Crystal	Symmetry	Functional	Isochoric specific heat at 298 K [J/(g K)]
MgTi2O5	Cmc21	r²SCAN	0.729
barium iron sulfide (Ba6Fe8S15)	I4/m	r²SCAN	0.382
Sr2AlSbTe5	Cmc21	r2SCAN+rVV10	0.226
Sc2TiO5	Cmc21	r²SCAN	0.680
titanite (calcium titanosilicate)	C2/c	r²SCAN	0.710
scandium gallium molybdenum oxide (ScGa2MoO6)	C2/c	r2SCAN+U	0.492
Au3TaTe4	P-43m	r2SCAN+rVV10	0.151
strontium mercury oxide (SrHgO2)	R-3m	r²SCAN	0.267
cesium dysprosium zinc selenide (CsDyZnSe3)	Cmcm	r2SCAN+rVV10	0.242
MnAsO4·H2O	C2/c	r2SCAN+U	0.645
silver(I) triflate (AgCSO3F3)	R-3	r2SCAN+rVV10	0.582
ZnBa2S2F2	P-4m2	r²SCAN	0.368